Computed values

With PBE0-D3(BJ), we obtain for gaseous In(iPr-amd)3 (iPr-amd: N,N'-diisopropylacetamidinato) a minimum In-N distance from the central atom to a ligand of 2.241 Å, a maximum centre–ligand In–N bond distance of 2.269 Å, an intrinsic atomic orbital partial charge on the central indium of 1.01 e and a QTAIM charge on the central In of 1.81 e.
Calculations on the reaction TiF* + H* → Ti* + HF* on Si/Ti-terminated C54-TiSi2(131) (axes a < b < c) with RPBE//rev-vdW-DF2 (remark: this method puts whole depositions too far uphill) yield a reaction energy with each species adsorbed separately of 1.86 eV.
Calculations on a shorted capacitor of wurtzite Al0.67Sc0.33N (0001) between Al(111) electrodes (8 cation planes thick, ordered alloy with zigzag chains of the rarer cation, fcc Al strained to fit the film, abrupt single-domain model, with 1 N added for each outermost cation at its top interface, polarized away from the top interface, planes counted from the interface that the polarization points away from) with r²SCAN+rVV10 (remark: not checked against measurements; an electrode reconstructed) yield an out-of-plane polar offset Δz(cation–anion) at cation plane 1 of 0.48 Å, an out-of-plane polar offset Δz(cation–anion) at cation plane 2 of 0.49 Å, an out-of-plane polar offset Δz(cation–anion) at cation plane 3 of 0.48 Å, an out-of-plane polar offset Δz(cation–anion) at cation plane 4 of 0.48 Å, an out-of-plane polar offset Δz(cation–anion) at cation plane 5 of 0.49 Å and an out-of-plane polar offset Δz(cation–anion) at cation plane 6 of 0.48 Å.
With ωB97M-V//ωB97X-D3(BJ), we obtain for the gas-phase dissociative electron attachment e⁻ + SnEtCl → SnCl⁻ + C2H5 (remark: not checked against measurements) a thermochemical reaction threshold ΔE(0 K) of 0.85 eV.
Calculations on dissociative electron capture by TiCl₃(O₂CH) in the gas phase giving TiCl₃ + O₂CH⁻ with PBE0-D3(BJ)//ωB97X-D3(BJ) (remark: not checked against measurements) yield a thermochemical reaction threshold ΔE(0 K) of 0.46 eV.
Calculations on hydrogen at an interstitial site (Hᵢ) in IGZO (#10) (ordered-cation model, ground-state structure for each q) with HSE06 (remark: not checked against measurements) yield a lowest principal value of the force dipole tensor at defect charge q = +1, Fermi level at the top of the valence band (positive when it dilates the crystal) of 1.3 eV, an intermediate principal value of the elastic dipole tensor (positive = expansive) for charge state +1, Fermi level at the VBM of 4.4 eV and a P_max(q = +1, EF = E_VBM), largest eigenvalue of the elastic dipole tensor (positive = expansion) of 9.9 eV.
Calculations on slip by 1/2[10-1] on the (111) plane in titanium aluminide (#123) with LDA on r²SCAN geometries (remark: not checked against measurements) yield an unstable stacking energy, atoms relaxed only perpendicular to the fault plane of 944 mJ/m² and a generalized stacking fault energy (GSFE) at the end of the slip path, relaxed only normal to the fault plane of 741 mJ/m².
With ωB97X-D3(BJ), we obtain for gaseous Cu(NH3) (name: amminecopper) a Hirshfeld charge on Cu of -0.15 e, a Hirshfeld fragment charge of the coordinated ammonia molecule of 0.15 e, an unpaired spin population on copper from Hirshfeld analysis of 0.90 and an ammine ligand spin population (Hirshfeld) of 0.10.
With B2GP-PLYP-D3(BJ)//ωB97X-D3(BJ), we obtain for the gas-phase dissociative electron attachment e⁻ + α-terpinene → C7H9⁻ (SMILES CC1=CC=[C]CC1) + iPr (parent molecule: 1-isopropyl-4-methyl-1,3-cyclohexadiene) (remark: not checked against measurements) a thermochemical reaction threshold ΔE(0 K) of 3.32 eV.
Calculations on HCHO adsorbed on a free monolayer of MoS2 (coverage 0.72 per nm², intact) with HSE06-D3//r²SCAN+rVV10 (remark: not checked against measurements) yield an adsorbate binding energy Eb (more negative = stronger binding) of -0.23 eV.
Calculations on the Σ57 (871)[-111] symmetric tilt grain boundary in bcc W with LAK + Landauer transport (remark: the same calculation in r2SCAN missed its lab check) yield a specific resistance (resistance × area) of 1.28 fΩ m², a R̄ of 47.4 % and a Landauer conductance divided by cross-sectional area of 0.3709 ×10¹⁵ S/m².
With transition-state theory on r²SCAN+rVV10, we obtain for the reaction Cl* + H* → HCl(g) (recombinative desorption) at the two atoms of one dimer (Si-Cl and Si-H) on otherwise H-covered Si(001)-(2×1) with an in-plane strain of −1.5% (lateral cell area of 2.29 nm²) (remark: this method missed its lab check on barriers; the products lie above the transition state; the saddle may be that of another motion) a log10 of the rate coefficient for crossing the barrier, in s⁻¹, at 400 °C of -6.4, a log10 of the rate coefficient for crossing the barrier, in s⁻¹, at 600 °C of -1.5, a log10 of the rate coefficient for crossing the barrier, in s⁻¹, at 800 °C of 1.6 and a log10 of the rate coefficient for crossing the barrier, in s⁻¹, at 1000 °C of 3.7.
With HSE06, we obtain for a vacancy of Si in alpha-quartz SiO2 (P3221) (net spin 0 μB at charge 0 and 1 μB at charge -1, in a metastable form at charge -1) (remark: a lower electronic state was found; one charge is never the lowest (negative U); one vibration describes it poorly; such values missed their lab check) a Huang–Rhys factor in charge state 0, starting from the geometry of charge state -1 of 47, an effective phonon frequency ħΩ for charge state 0 in the 0/-1 configuration coordinate diagram of 74 meV and an effective phonon frequency ħΩ for charge state -1 in the 0/-1 configuration coordinate diagram of 21 meV.
With ωB97M-V//ωB97X-D3(BJ), we obtain for gaseous IrBr3 (name: iridium tribromide) (remark: a ground state's spin is unsure) a positive-ion energy change on relaxing from the neutral's geometry of -0.10 eV and an energy of the optimised anion relative to the vertically formed anion of -0.29 eV.
Calculations on an In atom (bonded to 5 O at 2.10 to 2.29 Å) in amorphous InGaO_x (In/Ga = 1/1) (quenched structure 3, no defects) with HSE06 on r²SCAN geometries (remark: such values missed their lab check, which had only other elements; a learned potential made the glass) yield a ¹¹⁵In nuclear quadrupole coupling constant (C_Q) of 421 MHz.
With r2SCAN, we obtain for Be-Hf co-doped wurtzite GaN with 12.5% Be and 12.5% Hf on the cation sites (fully relaxed Ga₃₆Be₆Hf₆N₄₈ supercell, one special quasi-random structure) (remark: the same calculation in r2SCAN+rVV10 missed its lab check) a high-frequency dielectric constant perpendicular to the c axis of 5.62 and an ion-clamped dielectric constant parallel to c of 5.84.
Calculations on solid Ti(C8H16O2S)2 (C8H16O2S has SMILES CC(C)([O-])CSCC(C)(C)[O-]) (molecular crystal, sp. gr. C2/c, Z(primitive) = 2) with rev-vdW-DF2 (remark: this method missed its lab check on differences between like compounds; this functional's sublimation energies depend on the pseudopotentials) yield an E_sub (no ZPE or thermal corrections) of 135.5 kJ/mol, a sublimation enthalpy at 298 K from the static energy with a −2RT correction of 130.5 kJ/mol, a cohesive energy of the crystal relative to unrelaxed molecules of 138.5 kJ/mol and a molecular relaxation energy (gas-phase minimum minus isolated molecule at its crystal geometry) of -3.1 kJ/mol.
With r²SCAN+rVV10, we obtain for a free-standing (101) film of 10 cation layers cut from tetragonal (P42/nmc) HfO2 (indexed on a 3.6 × 3.6 × 5.2 Å cell, bare) (remark: not checked against measurements) a mean effective coordination number CN_eff for cation plane 1 from the top surface and its counterpart from the bottom surface of 6.2, a mean effective coordination number CN_eff for cation plane 2 from the top surface and its counterpart from the bottom surface of 7.0, a mean effective coordination number CN_eff for cation plane 3 from the top surface and its counterpart from the bottom surface of 6.9, a mean effective coordination number CN_eff for cation plane 4 from the top surface and its counterpart from the bottom surface of 6.8 and a mean effective coordination number CN_eff for cation plane 5 from the top surface and its counterpart from the bottom surface of 6.8.
With r²SCAN + transition-state theory with r²SCAN vibrations, we obtain for the Si adatom on Ru/Si-terminated CsCl-type RuSi(211) (ideal cut) (remark: this method missed its lab check on pure metals' adatoms; this ideal face wouldn't be stable in equilibrium) a lg D_defect (D in cm²/s, 300 °C, along [01-1]) of -13.9.
Calculations on the second transition state in the aqueous cleavage of the Si-O bond of Si(OH)-O at a bridgehead of the cage Si(OSiH2O)3SiH (a cluster model of SiO2) by HF with H3O⁺ (3 further explicit waters, etchant at 1 mol/L, its parts already together, associative path; at this point: Si-O breaks and H transfer) with ωB97M-V/SMD//B3LYP-D4 yield a bond order (Wiberg) of the Si–O linkage to the departing fragment of 0.41, a charge of the central Si in Knizia's intrinsic atomic orbital scheme of 1.91 e and an IAO charge on the leaving O of -0.93 e.
Calculations on AlClI₃(ads) → AlClI₂(ads) + I(ads) on RhAl(110) with mixed Al/Rh termination with harmonic transition-state theory on rev-vdW-DF2 (remark: this method missed its lab check on barriers; the saddle is mainly another motion than the bond's breaking; further bonds break past the saddle) yield a log10(kf/s⁻¹) at 200 °C of 11.2, a log10(kf/s⁻¹) at 300 °C of 11.4 and a log10(kf/s⁻¹) at 400 °C of 11.6.
With r2SCAN, we obtain for interstitial H in amorphous In-Ga-Zn oxide (In:Ga:Zn = 2:2:1) (168-atom sample no. 8, Fermi level at the conduction band minimum, against ½H2) (remark: a learned potential made the glass; the activation energy is too high, to judge by measurements) a sum of the lowest formation energy and the long-range migration barrier, charge +1 of 0.18 eV.
Calculations on a free-standing (100) film of 3 cation layers cut from rutile (P42/mnm) TiO2 (bare) with one-shot HSE06 on r²SCAN+rVV10 orbitals and geometries (remark: not checked against measurements; the k-mesh can miss a band edge) yield an average ionization potential of the two surfaces of 8.82 eV.
Calculations on the reaction Co(iPr-amd)* + H* → Co* + HiPr-amd* on Co(0001) (HiPr-amd: N,N'-diisopropylacetamidine, iPr-amd: N,N'-diisopropylacetamidinate) with rev-vdW-DF2 (remark: the saddle is only one stage's, and another may be higher; DFT didn't follow the whole path) yield a length of the breaking Co-N bond in the transition state of 1.96 Å, a N-H bond length in the transition state (forming bond) of 1.44 Å, a magnitude of the TS imaginary frequency with the slab atoms held fixed of 1196 1/cm, a net Bader charge on the adsorbate in the activated complex of -0.30 e and a ΔZPE‡ (forward) of -0.11 eV.